Simulation summary

Formula & Symmetry & Method & Transverse sound velocity vt of the polycrystalline aggregate [km/s] & Debye temperature from elastic constants [K] \\
\hline
YTi3B8 & P6/mmm & DFT-PBEsol & 6.969 & 1084 \\
VMo3 & Fm-3m & PET-OMAD-S (machine-learned potential) & 2.938 & 401.2 \\
Ti2Rh2Co3Ni & Fmmm & MACE-MPA-0 (machine-learned potential) & 3.277 & 466.3 \\
SrYAuSe3 & Cmcm & DFT-PBEsol & 1.589 & 183.3 \\
HgZn2Te3 & Imm2 & DFT-PBEsol & 1.750 & 187.8 \\
ordered Cd0.5Hg0.25Zn0.25Se0.75S0.25 & Pmm2 & DFT-PBEsol & 1.719 & 194.9 \\
Ba3Hf2TiP6 & C2/m & PET-MAD-S 1.6 (machine-learned potential) & 2.948 & 337.0 \\
Li2BiSbTe4 & P2/m & DFT-PBEsol & 1.824 & 198.6 \\
BaSrCaFeO5 & Imm2 & PET-OMat-S (machine-learned potential) & 2.941 & 399.6 \\
B7NP6 & I-4m2 & DFT-PBEsol & 6.828 & 1017 \\
Mg3Zn3S2Te3Se & Cm & PET-MAD-S 1.6 (machine-learned potential) & 2.230 & 249.6 \\
CsKAuBi & Ama2 & DFT-PBEsol & 0.913 & 90.19 \\
Sc2SiGe & Amm2 & DFT-HSE06 & 4.108 & 511.7 \\
ReWCr10 & C2/m & PET-OMat-S (machine-learned potential) & 3.502 & 502.1 \\
Ta2Ga5Co & C222 & MACE-MPA-0 (machine-learned potential) & 2.400 & 323.8 \\
AlB4N5 & I-4 & DFT-PBEsol & 8.777 & 1529 \\